DFT results

| Compound | Symmetry | Case | Functional | Density of states within about 0.4 eV of the Fermi level [states/eV per atom] |
|---|---|---|---|---|
| tetragonal WMoGeSi₃ | P4mm | Zn_Si center (next to 4 Ge, 4 Mo, 1 Si and 1 W), +2% equibiaxial strain parallel to (001), Zn doping level 16.7% | DFT-PBEsol | 0.373 |